formula, space group, case, functional, result
RuLiF6, #149, (0001)-plane biaxial strain: +2.4%, MS2, largest spin moment on one atom 2.124 μB
HgZnSeTe, #8, -, r2SCAN meta-GGA, energy of formation -0.41 eV/atom